First-principles data

PBEsol ΔSCF on r2SCAN+rVV10 geometries run on O(2×2)/Ru(0001) surface with hcp-site O at 1/4 ML coverage, N atom (bonded to 2 H and C, and to Ru of the surface; donating an H bond to O) of intact adsorbed BuNH2, surface coverage 0.99 nm⁻² (remark: its lab check passed, but had no case like this) finished: core-level N 1s binding energy (from the Fermi level, calibrated to one measured line) = 399.62 eV
r2SCAN run on amorphous In-Ga-Zn oxide (In:Ga:Zn = 2:1:2), In atom (neighbours O at 2.02, 2.06, 2.07 and 2.21 Å; nearest metal Zn at 3.22 Å; 4.46 Å from the defect) at an O vacancy (charge +1; the missing O was bonded to 1 In and 3 Zn; nearest metals In at 2.2 Å, Zn at 2.2 Å, Zn at 2.3 Å, Zn at 2.5 Å and Zn at 3.7 Å) (remark: not checked against measurements; a learned potential made the glass; it may ionize in a larger cell; this method's Ga and In couplings were 30 to 70% too small in two measured radicals; the isotropic part lacks core polarization; this form is never the stable one in HSE06) finished: isotropic ¹¹⁵In hyperfine coupling = 84.2 MHz, principal ¹¹⁵In hyperfine value (smallest in size) = 81.9 MHz, principal ¹¹⁵In hyperfine value (middle in size) = 82.2 MHz, principal ¹¹⁵In hyperfine value (largest in size) = 88.5 MHz
harmonic transition-state theory on optB88-vdW//rev-vdW-DF2 run on the reaction Ru(dmbd)(CO)3* → Ru(CH3C(CH)C(CH2)CH3)(CO)3* + H* on Ru/Si-terminated CsCl-type RuSi(110) precovered with 1.2 dmbd per nm², 1.7 nm² cell, dmbd: 2,3-dimethylbutadiene (remark: the same calculation in rev-vdW-DF2 missed its lab check on clean surfaces' barriers; may be too fast, as any rise to the separated fragments isn't counted) finished: log10 of the forward rate constant in s⁻¹ (200 °C) = 1.0, log10 of the forward rate constant in s⁻¹ (300 °C) = 3.1, log10 of the forward rate constant in s⁻¹ (400 °C) = 4.5, log10 of the reaction probability per collision from the gas (300 °C, if the layer doesn't block it) = -6.5
PBEsol run on α-cristobalite SiO2(101) with 4.9 single silanols per nm², band of the Si-O stretch of OH bonded to In and Si (mixed with the motion of the slab's own bonds; one mode per cell) at the reacting site after the step O-H* + InMe3 → O-InMe2* + CH4, 1.6 nm² cell (remark: such values missed their lab check in r2SCAN+rVV10; the product may have lower forms) finished: harmonic wavenumber = 844 cm-1